Computed values

silica in C2/m, gap: HSE06, wavelength: 589, thickness: 500
functional: r2SCAN with independent particles and HSE06's gap, at long wavelengths
zero-frequency IPA refractive index n(0): 1.55
static birefringence Δn (IPA): 0.076
experimental value: SiO2 (quartz, P3121): refractive index 1.553 (at 589.3 nm, 293 K), size of the birefringence 0.009 (approximate value)

Ba(IO3)2 in C2/c, gap: HSE06, wavelength: 589, thickness: 500
functional: r2SCAN+rVV10 with independent particles and HSE06's gap, at long wavelengths
zero-frequency IPA refractive index n(0): 1.90
static birefringence Δn (IPA): 0.128